| crystal | space group | system | method | remark | result |
|---|---|---|---|---|---|
| La₃O₈ | Cm, #8 | - | DFT-r2SCAN | - | enthalpy of formation -2.5 eV per atom |
| Yb₅Te₄S | R3̄m, #166 | - | r2SCAN+rVV10 | - | ρ_calc 8.29 g/cm^3; decomposition energy ΔEd (compound minus competing phases) 37 meV atom⁻¹; cohesive energy of the solid 4.37 eV per atom |
| Pu₂Ba₂KO₆F (100) surface | Cmc2₁, #36 | slab: large | the study of adsorption in HSE06+D4 (starting from r2SCAN+rVV10's structures) | - | ΔE_ads(CO) at the HSE06-D4 level -0.94 eV |
| UTlO₃ | Pm3̄m, #221 | - | DFT-r2SCAN | - | atomic volume 16 A^3/atom |
| Y2InN | Cmcm | - | DFT-r2SCAN | - | ρ_calc 6.21 g/cm^3; decomposition energy ΔEd (compound minus competing phases) 76 meV atom⁻¹; cohesive energy of the solid 5.08 eV per atom; DOS at the Fermi level 0.31 per eV per atom |
| wolframite-type MoMgO₄ (010) surface | P2/c, #13 | - | DFT-r2SCAN | - | E_vac − E_VBM 7.2 eV |
| Nb₁₂Cs₅O₃₂ | C2/m, #12 | - | DFT-r2SCAN | - | bulk modulus K 53 GPa |
| Pt3Cu2 | P3m1 | (0001) surface | DFT-r2SCAN | - | surface energy per unit area 1.1 J/m^2 |
| AlGaMgON₂ | Cmc2₁, #36 | - | DFT-r2SCAN | - | enthalpy of formation -1.6 eV per atom |
| PdBiO₂ | P2₁/m, #11 | - | DFT-r2SCAN | - | ρ_calc 8.96 g/cm^3; decomposition energy ΔEd (compound minus competing phases) 179 meV atom⁻¹; cohesive energy of the solid 3.80 eV per atom; DOS at the Fermi level 0.21 per eV per atom |
| Cs2TeO4 | Pnma | (001) surface | r2SCAN+rVV10 | - | E_vac − E_VBM 5.8 eV |
| HfZnN₂ | P3m1, #156 | carriers: holes | HSE06 with spin-orbit coupling where it matters, at 300 K | - | valence-band DOS effective mass md* from HSE06 0.61 m₀ |
| Hf₂CsGe₂S₂ | I4/mmm, #139 | - | r2SCAN+rVV10 | - | decomposition energy ΔEd (compound minus competing phases) 172 meV atom⁻¹; DOS at the Fermi level 0.35 per eV per atom |
| Cu3Be5Fe2O5 | P3m1 | - | DFT-r2SCAN | the magnetic order is undecided | net spin moment 0.4 μ_B/atom |
| CuNiSr | P3̄m1, #164 | - | DFT-PBEsol | - | atomic volume 22 A^3/atom |
| GaTi₄O₂ | R3m, #160 | - | a learned potential, on a structure that the potential relaxed and DFT didn't | - | V_MLIP (MLIP-relaxed geometry, not DFT-relaxed) 13.32 A^3/atom; energy of formation ΔEf from a machine-learned interatomic potential at the geometry optimized with that potential rather than DFT -1.549 eV per atom; energy relative to competing phases from a machine-learning potential, on a geometry optimized with the potential but not with DFT 255 meV atom⁻¹ |
| InPt (511̄) surface | C2/m, #12 | - | DFT-r2SCAN | - | surface energy per unit area 1.1 J/m^2 |
| Li₈Zn₄GaGe₂VS₁₆ (112) surface | I4̄, #82 | - | band alignment in G0W0 (on r2SCAN's bands) | from the mean of two faces 0.3 eV apart | G₀W₀ ionization energy (IE) of the lowest-energy facet 7.15 eV; EA (G0W0) 4.35 eV |
| Y₂Ge₃S₃Br₃ | P3̄1m, #162 | - | DFT-r2SCAN | - | net spin moment 0.0 μ_B/atom |
| GdSb11As12Te36 | Cm | - | r2SCAN+rVV10 | the magnetic order is undecided | largest atomic magnetic moment 7.03 μ_B; saturation magnetic polarisation Js 0.04 T; FM stabilisation energy against the most favourable competing order 0.0 meV per magnetic atom |
| SnFeHf | F4̄3m, #216 | - | DFT-r2SCAN | - | largest atomic magnetic moment 2.04 μ_B; saturation magnetic polarisation Js 0.35 T; modulus of the electron spin polarization P(EF) 28 %; FM stabilisation energy against the most favourable competing order 23 meV per magnetic atom |
| MoZrSc₂N₄ (111) surface | Pmmn, #59 | - | DFT-r2SCAN | - | surface energy per unit area 2.4 J/m^2 |
| Ni₂HfSi₂ (103) surface | I4/mmm, #139 | spin-unpolarized | DFT-r2SCAN | - | surface energy per unit area 1.8 J/m^2 |
| Zn₂Mg₇As₂Te₆ | P3̄m1, #164 | - | r2SCAN+rVV10 | - | ρ_calc 4.99 g/cm^3; decomposition energy ΔEd (compound minus competing phases) 21 meV atom⁻¹; cohesive energy of the solid 3.02 eV per atom |
| Zr₅N₆F₂ | R3̄m, #166 | - | r2SCAN+rVV10 | - | ρ_calc 6.16 g/cm^3; decomposition energy ΔEd (compound minus competing phases) 67 meV atom⁻¹; cohesive energy of the solid 6.93 eV per atom |
| InAsO₄ | P2₁/c, #14 | - | r2SCAN+rVV10 | - | net spin moment 0.0 μ_B/atom |
| WNa₅SbSe₈ (110) surface | I4̄m2, #119 | - | r2SCAN+rVV10 | - | surface energy per unit area 0.3 J/m^2 |
| V₂PbO₇ | P3̄1c, #163 | - | r2SCAN+U | - | rigidity modulus 21 GPa; Young's modulus 50 GPa |
| Be₃CdSe₄ | Pmn2₁, #31 | - | r2SCAN+rVV10 | - | ρ_calc 4.86 g/cm^3; decomposition energy ΔEd (compound minus competing phases) 38 meV atom⁻¹; cohesive energy of the solid 3.83 eV per atom |
| VMn₄N₅ | I4̄, #82 | - | DFT-r2SCAN | - | largest atomic magnetic moment 3.33 μ_B; saturation magnetic polarisation Js 0.00 T; FM stabilisation energy against the most favourable competing order -226 meV per magnetic atom |
| SnAlPt₈Ge₆ | Pm, #6 | - | DFT-r2SCAN | - | ρ_calc 13.32 g/cm^3; DOS at the Fermi level 0.24 per eV per atom |
| InPt₄La (110) surface | F4̄3m, #216 | - | DFT-r2SCAN | - | work function φ 4.0 eV |